{"formula": "L12 Mg3Sn(111)", "case": "7.7 Å thick", "xc": "revPBE+D3(BJ)", "workfunction [eV]": 4.02}
{"formula": "Cs(110)", "sg": "Fm-3m", "case": "10.7 Å thick", "xc": "PBEsol", "workfunction [eV]": 1.96, "lab value": "Cs (bcc, Im-3m): work function = 2.18 eV (single crystal, (110) face)"}